Q: What does r²SCAN give for orthorhombic In₂SeSn (space group Amm2) (remark: doubtful)?
A: The N(E) within ~0.4 eV of EF is 0.284 states/eV per atom.

Task: estimate the vdW-DF-C09 result for orthorhombic Mo₂S₈TaZr (space group Pmm2) (+2% biaxial strain in the (010) plane, other dimensions held).
Answer: N(E) within ~0.4 eV of EF 0.543 states/eV per atom

Q: What does DFT-LDA give for orthorhombic CaVO3 (space group Pnma)?
A: The N(E) within ~0.4 eV of EF is 0.390 states/eV per atom.

Q: What does WC give for L12 GeNi₃ (at 9 GPa)?
A: The N(E) within ~0.4 eV of EF is 0.641 states/eV per atom.

Task: estimate the r²SCAN result for tetragonal ordered CrCo₄In₂.₅Ga₀.₅ (space group I4/mmm).
Answer: N(E) within ~0.4 eV of EF 0.779 states/eV per atom, spin polarization ratio near the Fermi energy -6.80 % and highest spin moment of any atom 1.853 μ_B

Q: What does LDA+U give for La2NiAlO6 (space group R-3) (no spin)?
A: The N(E) within ~0.4 eV of EF is 0.341 states/eV per atom.

Q: What does WC give for orthorhombic ordered Mg₃Si₀.₅Ge₁.₅ (space group Immm)?
A: The N(E) within ~0.4 eV of EF is 0.299 states/eV per atom.

Task: estimate the DFT-LDA result for trigonal NbSe₅Te₃W₃ (space group P3m1).
Answer: N(E) within ~0.4 eV of EF 0.267 states/eV per atom